{"formula": "LN-type zinc tin trioxide", "case": "+1.5% biaxial strain in the (11-20) plane", "xc": "BEEF-vdW", "CBM effective mass [m_0]": 0.16}
{"formula": "orthorhombic V2CSn", "sg": "Ama2, #40", "xc": "mTASK", "density of electronic states g(E) within roughly 0.2 eV on either side of the Fermi level [states/eV per atom]": 0.579}
{"formula": "cubic W3Ni", "sg": "Pm-3n, #223", "case": "on the lattice of Cr3Ni", "xc": "TM", "net spin moment [μ_B/atom]": 0.00}
{"formula": "monoclinic Ga2As2Se3Te3", "sg": "P2/m, #10", "case": "+0.5% uniaxial strain along [010]", "xc": "DFT-PBEsol", "density of electronic states g(E) within roughly 0.2 eV on either side of the Fermi level [states/eV per atom]": 0.305}
{"formula": "rhombohedral CaInBr3", "sg": "R3m, #160", "xc": "DFT-r2SCAN", "theoretical minimum direct band gap [eV]": 4.024}
{"formula": "monoclinic In2Al6N4Sb3As", "sg": "Cm, #8", "xc": "DFT-PBEsol", "avg. NN distance at the In site (2 neighbors) [Å]": 2.598}
{"formula": "1T-ZrTe2", "sg": "P-3m1", "case": "-2% uniaxial strain along [11-20]", "xc": "HSE06+D3(BJ)", "theoretical E_gap [eV]": 0.00}
{"formula": "triclinic C2H7N3O2", "sg": "P-1, #2", "case": "at 4 GPa", "xc": "rVV10", "remark": "without LO-TO splitting", "ω_max(Γ) [cm-1]": 3189}
{"formula": "tetragonal TiW2Al5", "sg": "P4/mmm, #123", "case": "-0.5% uniaxial strain along [110]", "xc": "DFT-r2SCAN", "volume [Å^3/atom]": 15.1}
{"formula": "tetragonal BSb (boron antimonide)", "sg": "P4_2/mnm, #136", "case": "+3.6% shear strain between [110] and [001]", "xc": "TASK", "hole effective mass (harmonic mean over directions) [m_0]": 0.242}
{"formula": "monoclinic C4H10N4Se2", "sg": "P2_1/c, #14", "xc": "OFR2", "remark": "doubtful: it includes the strain energy of another functional's geometry", "formation energy per atom [eV atom⁻¹]": -0.11}
{"formula": "trigonal ZrTaGaC", "sg": "P3m1, #156", "xc": "DFT-PBEsol", "density of electronic states g(E) within roughly 0.4 eV on either side of the Fermi level [states/eV per atom]": 0.324}
{"formula": "InSbS2", "sg": "R3m", "xc": "DFT-HSE06", "theoretical E_gap [eV]": 0.74}
{"formula": "Cr5NiTe8", "sg": "P2/m", "xc": "MS-PBEl", "density of electronic states g(E) within roughly 0.4 eV on either side of the Fermi level [states/eV per atom]": 0.408, "spin polarisation near the Fermi level [%]": 13.70, "maximum local spin moment [μB]": 3.294}
{"formula": "tetragonal PbAl2SnO6", "sg": "P4/mmm, #123", "xc": "DFT-r2SCAN", "formation energy per atom [eV atom⁻¹]": -2.09}
{"formula": "tetragonal Hf5Bi4", "sg": "I4/m, #87", "case": "+1.6% biaxial strain in the (001) plane, other dimensions held", "xc": "DFT-PBEsol", "density of electronic states g(E) within roughly 0.2 eV on either side of the Fermi level [states/eV per atom]": 0.981, "strain energy [meV per atom]": 5.470, "average in-plane stress (tensile positive) [GPa]": 2.126}
{"formula": "MgY2SiN4", "sg": "I-42m", "xc": "DFT-PBEsol", "elastic stiffness c13 [GPa]": 116.6, "elastic stiffness c33 [GPa]": 118.6, "elastic stiffness c44 [GPa]": 44.44, "isotropic Poisson ratio (VRH)": 0.383, "polycrystalline P-wave velocity [km/s]": 6.270, "polycrystalline transverse sound velocity [km/s]": 2.736}
{"formula": "AgInS2", "sg": "R-3m", "case": "at 16 GPa", "xc": "DFT-PBEsol", "density of electronic states g(E) within roughly 0.2 eV on either side of the Fermi level [states/eV per atom]": 0.189, "mean Fermi velocity ⟨vF⟩ [10⁵ m/s]": 4.112}
{"formula": "CSe2", "sg": "P42/mnm", "case": "started as P42/mnm", "xc": "HSE06+D3", "theoretical E_gap [eV]": 3.25}
{"formula": "rhombohedral RbLaSe2", "sg": "R-3m, #166", "case": "on the lattice of RbLaS2", "xc": "PBEsol+D3", "theoretical E_gap [eV]": 1.90}
{"formula": "tetragonal La2Ni4GaSi3", "sg": "P-4m2, #115", "xc": "DFT-r2SCAN", "density of electronic states g(E) within roughly 0.2 eV on either side of the Fermi level [states/eV per atom]": 0.663}
{"formula": "tetragonal Fe6PtNi", "sg": "I4/mmm, #139", "xc": "PBEsol+DMFT", "largest long-lived d-shell local moment in the paramagnetic state [μB]": 1.760, "maximum instantaneous local moment of a d shell [μB]": 2.375, "quasiparticle mass enhancement": 3.963}
{"formula": "monoclinic Mg2AgGaTe3Se", "sg": "Cm, #8", "case": "Cm order with 50% unlike pairs", "xc": "PET-OMat-S (machine-learned potential)", "formation energy per atom [eV atom⁻¹]": -0.62}
{"formula": "orthorhombic TaNb2P3", "sg": "Immm, #71", "case": "at 3 GPa", "xc": "DFT-PBEsol", "volume [Å^3/atom]": 15.6}